According to r2SCAN on HSE06 geometries, substitutional lithium on the magnesium site adjacent to substitutional sodium on the magnesium site in cubic MgO [Fm-3m] (charge 0, spin 1, about C2v symmetry, nucleus: Mg with 6 O at 2.03 to 2.13 Å, 2.03 Å from the atom with the most spin, mean of 2 alike) (remark: HSE06, which gave the structure, may spread the hole too far; the isotropic part lacks core polarization) has an isotropic ²⁵Mg hyperfine coupling a of 1.44 MHz and an axial ²⁵Mg hyperfine coupling b (A∥ = a + 2b) of -0.14 MHz.